First-principles data

## ZnSiSbAs in No. 24
DFT-r2SCAN results
V/N: 24 A^3/atom

## Ta₃VS₁₀ in No. 6
HSE06+D3 results
V/N: 28 A^3/atom

## TiCoAl2 in R-3m
DFT-PBEsol results
V/N: 14 A^3/atom

## Ta5Mo2 in I4/mmm
DFT-PBEsol results
V/N: 17 A^3/atom

## CaMgHg₂As₂ in No. 1
MACE-MPA-0 (machine-learned potential) results
V/N: 25 A^3/atom

## Au₃SnBiSb in No. 63
DFT-r2SCAN results
V/N: 24 A^3/atom

## Ni₅In₃ in No. 65
DFT-PBEsol results
V/N: 14 A^3/atom

## Ta₂Ag in No. 2
DFT-r2SCAN results
V/N: 18 A^3/atom

## LaHfAs2 in R-3m
DFT-r2SCAN results
V/N: 24 A^3/atom

## NiSn₄Sb₅ in No. 69
DFT-HSE06 results
V/N: 27 A^3/atom

## CoNi₃ in No. 139
DFT-r2SCAN results
V/N: 11 A^3/atom

## Ba2UMnO6 in Fm-3m
DFT-r2SCAN results
V/N: 15 A^3/atom

## Rb₂Pd₃S₄ in No. 70
MACE-MPA-0 (machine-learned potential) results
V/N: 26 A^3/atom

## V3Fe in P4/mmm
MACE-MPA-0 (machine-learned potential) results
V/N: 13 A^3/atom

## RbKBa₄Bi₂O₁₀ in No. 12
DFT-r2SCAN results
V/N: 19 A^3/atom

## MgMoSe₄ in No. 13
DFT-PBEsol results
V/N: 23 A^3/atom